Simulation summary

NaSe2NbO7 [Cmcm, #63]; PBE+D3(BJ); formation energy: -1.63 eV/atom
GeTaVS6, two-dimensional crystal, fixed SnTaVS6 cell; DFT (PBEsol); CBM depth below vacuum: 5.42 eV
BiVSe4 [Cm], at 0.5 GPa; PBE+D3(BJ); density of states within about 0.2 eV of the Fermi energy: 0.542 states/eV per atom; spin polarization near E_F: 8.89 %; largest single-site spin moment (m_max): 0.320 Bohr magnetons
ordered PtSn0.5Si0.5 [Pmn21, #31], under biaxial strain of -2% in the (001) plane; DFT (PBEsol); calculated band gap: 0.00 eV
ScGaZnO4 [R3m, #160], -3% axial strain in the [11-20] direction; DFT (PBE); lattice parameter along the a axis: 3.316 Å; lattice parameter c: 26.08 Å; calculated density: 5.001 g/cm3; nearest-neighbor distance averaged over all atoms: 1.984 Å; shortest Zn–neighbor distance in the first coordination shell: 1.980 Å; maximum first-shell Zn–neighbour separation r_max: 2.008 Å
WMo3S3Te5 [Cm, #8], sheared by +2.4% between the [010] and [001] axes; rVV10; average electron effective mass: 0.64 mₑ
Ru2CoNiPt4 [R-3m, #166]; SevenNet-0 (machine-learned potential); lowest ω_opt(Γ) (< 0 if imaginary): 46.89 cm-1
GaAl2Sb2As [Imm2, #44], ε_biax = +1.5% in the (001) plane, all other strains zero; PW91; strain-induced change in total energy: 4.534 meV per atom; average in-plane stress (σ_xx + σ_yy)/2 (tensile > 0): 1.678 GPa
manganese(II) sulfide [I-4m2, #119], under biaxial strain of -2% in the (001) plane; hybrid DFT (HSE06); magnetization M: 0.00 μB per atom
MgZnPI [P3m1, #156]; PET-OMAD-S (machine-learned potential); average volume per atom: 27.8 Å³/atom
ZnNS3 [C2/m, #12]; PBE+D3(BJ); calculated density: 3.485 g/cm3; nearest-neighbor distance averaged over all atoms: 1.867 Å; lattice parameter along the a axis: 5.592 Å; b: 9.665 Å; lattice parameter c: 6.540 Å; β (conventional cell): 108.8 degrees
SrGd2Nb2O9 [Cmc21, #36]; PBE+U; average volume per atom: 14.2 Å³/atom
AlBN2 [Pmm2, #25]; vdW-DF; formation energy: -1.09 eV/atom
spinel cadmium indate [Fd-3m, #227], ε_biax = -3% in the (110) plane, all other strains zero; CHGNet 0.3.0 (machine-learned potential); strain-induced change in total energy: 22.00 meV per atom; average in-plane stress (σ_xx + σ_yy)/2 (tensile > 0): -9.476 GPa
VBrCl [Cm, #8], at 1.5 gigapascals; PBE+D3(BJ); maximum first-shell Cl–neighbour separation r_max: 2.463 Å; volume change: -5.219 %
TaWS2Se2 [P3m1, #156]; PBE+D3(BJ); lattice parameter along the a axis: 3.290 Å; lattice parameter c: 12.35 Å; calculated density: 8.417 g/cm3; nearest-neighbor distance averaged over all atoms: 2.480 Å; shortest S–neighbor distance in the first coordination shell: 2.426 Å; maximum first-shell S–neighbour separation r_max: 2.451 Å
WVGe2Si2 [P4mm, #99]; DFT (r2SCAN); average volume per atom: 13.9 Å³/atom
Be2PI [P3m1]; PET-OMat-S+D3(BJ) (machine-learned potential); formation energy: -0.25 eV/atom
niobium(V) oxide [Pbam, #55], under biaxial strain of +0.75% in the (010) plane; DFT (PBE); maximum first-shell Nb–neighbour separation r_max: 2.104 Å
InGaS2 [P63mc], +3% biaxial strain in the (0001) plane; PBE+D3(BJ); average electron effective mass: 0.12 mₑ
TaCuAl2 [I4/mmm, #139], sheared by +2.25% between the [100] and [001] axes; PET-OMat-S (machine-learned potential); strain-induced change in total energy: 1.235 meV per atom; shear stress τ: 1.158 GPa
HfPtSi2 [Pmn21], -3.6% biaxial strain in the (001) plane, other dimensions held; PW91; density of states within about 0.2 eV of the Fermi energy: 0.276 states/eV per atom
GeBiInTe4, two-dimensional crystal, uniaxial strain of -1.2% parallel to the shortest primitive vector; SevenNet-0 (machine-learned potential) (remark: doubtful: the cells may differ in a second way, such as a distortion that only some of them made, so their differences needn't come from the stated change); strain-induced change in total energy: -1.611 meV per atom; 2D uniaxial stress σ (positive in tension): 0.123 N/m
Ag2TaNbO6 [R3], -1.5% biaxial strain in the (0001) plane; DFT (PBEsol); lattice strain perpendicular to the (0001) planes: 1.712 %